Calculated properties

Calculations on the Be$_{3}$W/amorphous HfO$_{2}$ interface with DFT (r2SCAN) (remark: a learned potential made the glass) yield a work function of the parted electrode of 4.096 eV and a unrelaxed work of separation of 3.426 J/m².